DFT results

Crystal; Space group; System; Method; Remark; Computed band gap [eV]
rhombohedral K5AuP2; R-3m, No. 166; -; HISS+SOC; -; 2.11
TiTaZnC; -; (11-20) slab, approximately 9 Å thick, indexed in the ordered unit cell, with Hf on the outermost Ti sites; HSE12s+SOC; -; 0.00
hexagonal Ti4AlGeN2; P-6m2, No. 187; -; HSE06 hybrid DFT; -; 0.00
PbGe11O16; C222; -; DFT (PBEsol); doubtful: two programs disagree under PBEsol; 0.92